Bi₂Se₃ in R3̄c, #167, (0001) surface plane, 6.5-Å-thick slab / DFT-r2SCAN / electron affinity 3.80 eV
PbCdBr₂I₂ in C2/m, #12, 2D sheet, 4-layer-thick film / HSE06+D3(BJ) / electron affinity 3.53 eV
Sr₂SbBr in R3̄m, #166, (112̄0) surface plane, 9.5-Å-thick slab / DFT-PBEsol / electron affinity 2.87 eV
Rh₂WO₆ in P4₂/mnm, #136, (001) surface plane, 4.5-Å-thick slab / rMS-RPBEl / electron affinity 4.43 eV
Ti₂GeO₆ in P4₂/mnm, #136, (001) surface plane, 4.4-Å-thick slab / LDA+U / electron affinity 3.47 eV
CsGaCl3 in P-1, (010) surface, 6.6 Å film / DFT-r2SCAN / electron affinity 1.62 eV
Mg₂Cd₂Se₃Te in R3m, #160, (112̄0) surface plane, 10.8-Å-thick slab / DFT-PBEsol / electron affinity 3.99 eV
HgZn3S3Te in P3m1, (11-20) surface, 10.0 Å film / DFT-HSE06 / electron affinity 3.87 eV